First-principles data

compound & symmetry & system & functional & remark & formation energy E_f [eV] \\
\hline
tetragonal Sc4SbTe3 & I4/mmm, no. 139 & neutral native scandium interstitial, supercell size: 32 atoms, reference: pure elements & HSE06 & doubtful: it includes the strain energy of another functional's geometry & 3.98 \\
trigonal TaSnSSe3 & P3m1, no. 156 & neutral tin-on-sulfur antisite defect, supercell size: 24 atoms, reference: pure elements & PET-OMat-S (machine-learned potential) & doubtful: it includes the strain energy of another functional's geometry & 2.13 \\
tetragonal Ni-Zn-Al compound Ni2ZnAl2 & P4/mbm, no. 127 & neutral nickel-on-zinc antisite defect, supercell size: 30 atoms, reference: pure elements & BLYP & doubtful: it includes the strain energy of another functional's geometry & -0.45 \\
tetragonal Au-Ag-Cu-In compound Au2AgCuIn2 & P-4m2, no. 115 & neutral native copper interstitial, supercell size: 24 atoms, reference: pure elements & r2SCAN & doubtful & -0.13 \\